Simulation summary

orthorhombic Fe5GeSi4 in P212121 was studied in PBEsol+DMFT at 600 K with a fixed double counting, paramagnetic, where its Eg (DMFT, paramagnetic) equals 0.0 eV, its DMFT mass enhancement equals 1.67, its DMFT electronic specific heat coefficient per formula unit equals 38.9 mJ/(mol K²), its maximum instantaneous local moment along a single axis (DMFT) equals 1.74 μ_B and its DMFT long-time local moment along one axis in the paramagnetic state, maximum over sites equals 0.56 μ_B.